Simulation summary

Formula	Space group	Case	Functional	Remark	Result	lab value
B4 ZnO	-	neutral missing zinc atom, 36-atom host supercell	PBE	doubtful: the moment doesn't fit the electron count, so bands are partly filled on this k-mesh	calculated largest spacing between adjacent energy levels near the Fermi level 0.958 eV; calculated E$_{LUMO}$ − E$_{HOMO}$ 0.000 eV	undoped ZnO (P63mc): band gap 3.4 eV (0 K)
MgBe$_{3}$O$_{4}$ (magnesium beryllium oxide)	#8	(0 1 0) slab, 7.1 Å thick layer	HSE06@PBE	-	ionisation energy 7.20 eV	-
Y$_{2}$TeSe	#166	neutral missing selenium atom, pure-element reservoirs, 28-atom supercell	PBEsol	-	defect formation enthalpy ΔH$_{f}$ 4.27 eV	-
(11$\bar{2}$0) layered hexagonal AlN surface	-	5.0 Å thick layer	r2SCAN+D3(BJ)	-	γ$_{surf}$ 2.52 J m⁻²	-
(0 1 0) intermetallic TaNb surface	#65	13.9 Å thick layer	PBE	-	electronic density of states near the Fermi level (within about 0.2 eV) 1.282 states/eV per atom	-
SnGe$_{2}$SeTe$_{2}$	#8	gallium substitutional on germanium (site 1 of 2), 1 in every 8 substituted	r2SCAN	-	ΔE$_{sub}$ -0.16 eV	-
(0 1 0) orthorhombic SnS surface	#62	8.0 Å thick layer	HSE06	-	conduction band minimum below the vacuum level 3.86 eV	SnS (Pnma): electron affinity 3.65 eV (single crystal, 300 K, XPS and IPES)
HfSn3O8	C2/m	neutral Sn vacancy (site 1 of 2), 36-atom cell	PBE	-	total magnetization of the cell 3.95 μ_B; highest spin magnetic moment among all atomic sites 0.480 μ_B	-